| Crystal | System | Method | Remark | Activation barrier (from the adsorbed state) [eV] | Transition-state energy (relative to the separated reactants) [eV] |
|---|---|---|---|---|---|
| a-SiO2 (4.1 OH/nm²) | reaction O-H* + CoCp(CO)2 → O-Co(CO)2* + CpH (CoCp(CO)2 = dicarbonyl(cyclopentadienyl)cobalt), lateral cell area: 1.45 nm² | ωB97M-V//r²SCAN+rVV10 | r2SCAN+rVV10 missed its lab check on barriers; a lower path may exist; one patch of a glass that a learned potential made; other bonds change too; the slab has a lower form | 2.04 | 1.05 |
| Si(100)-(2×1) with H-Si-Si-H surface dimers (one H per dimer atom) | reaction Si-H* + AcOH → Si-OAc* + H2 (AcOH = acetic acid), lateral cell area: 1.18 nm² | optB88-vdW//r²SCAN+rVV10 | r2SCAN+rVV10 missed its lab check on barriers | 1.12 | 0.70 |